| Compound | Space group | System | Method | Remark | Local magnetic moment of the Ru defect atom, positive when parallel to the cell's total moment [Bohr magnetons] |
|---|---|---|---|---|---|
| Ru2Al3 | I4/mmm, tetragonal | Ru-on-Al antisite (Ru_Al), Al 4e site | RPBE | it's magnetic in only some functionals | 0.00 |